Computed values

With r²SCAN, we obtain for InNb4SiC2 (space group P-6m2) a real part ε<sub>1</sub> of the complex permittivity for 633 nm light of 8.4 and an imaginary part of the dielectric function at 633 nm of 22.